Calculated properties

GGA-PBE gives Si substituting for Al in InAlO3 (R3c) (1 in 8) a ΔE_sub of 2.41 eV.
DFT-LDA gives Sc2InN3(100) surface (C2/m) (13.6 Å thin film) (remark: doubtful: it includes the strain energy of another functional's geometry) a surface energy γ of 1.23 J m-2.